Task: estimate the DFT-r2SCAN result for Cs2Al2O(AsO4)2 in P-1.
Answer: ρ 3.83 g cm⁻³, energy relative to competing phases -30 meV per atom and cohesive energy 4.91 eV/atom

Q: What does r2SCAN+rVV10 give for ordered ZrI0.5Br2.5 in Amm2?
A: The ρ is 4.55 g cm⁻³ and the cohesive energy is 4.11 eV/atom.